PBEsol run on FeMnF4 (Cmmm, #65) finished: net spin moment = 0.2 μ_B/atom
MACE-MPA-0 (machine-learned potential) run on ZnV2Se4 (Fd-3m) finished: longitudinal wave velocity of the polycrystalline aggregate = 4.207 km/s, aggregate shear-wave velocity V_S = 1.973 km/s, Debye temperature derived from elastic moduli = 237.8 K
PBE run on Mn2PCl (R-3m, #166), pressurized to 6 GPa finished: (V − V_0)/V_0 = -8.886 %
PBEsol run on W2ReMoO8, sheet, +1.5% biaxial strain in its plane finished: electron work function = 4.9 eV
TPSS run on NaLiTa2Se6 (Cmmm) finished: mean atomic volume = 24 Å3/atom
rev-vdW-DF2 run on Pb4S2SeTe (Pm, #6) finished: mean atomic volume = 30 Å3/atom
PBE run on ZrAl2PbO6 (R32, #155) (remark: doubtful) finished: CBM effective mass = 1.93 m₀
PBE run on TaZrSi2 (Pmm2, #25) finished: heat of formation = -0.4 eV atom⁻¹
PBE run on Cd4SSe2Te (Cm, #8), uniaxial strain ε = -1% along [010] finished: maximum first-shell Se–neighbour separation r_max = 2.702 Å, mean lateral strain ε_lat = 0.338 %
PBEsol run on ordered Mg0.375Zn0.625Se (Pm, #6) finished: CBM effective mass = 0.13 m₀
PBEsol run on GaAu2Gd2P (P-6m2, #187), pressurized to 8 GPa finished: density of states at the Fermi level = 0.566 states/eV per atom, spin polarization near the Fermi level = 17.83 %, maximum atom-resolved spin moment = 6.967 μB
rev-vdW-DF2 run on CdPbTe2 (P-6m2, #187) finished: mean atomic volume = 42 Å3/atom
HSEsol run on Ag3PO4 (P-43n, #218) finished: calculated minimum direct band gap = 1.817 eV
PET-OMat-S+D3(BJ) (machine-learned potential) run on CsCl-type CsF finished: bulk elastic modulus = 28 GPa [expt.: CsF (NaCl structure, Fm-3m): bulk modulus 23.5 GPa (298 K, adiabatic)]
vdW-DF-cx run on VWSe4 (P-6m2, #187), uniaxial strain ε = -0.75% along [1-100] finished: net spin moment = 0.1 μ_B/atom
RPBE run on Mg3PbS2Se2 (Cmmm, #65) finished: heat of formation = -1.0 eV atom⁻¹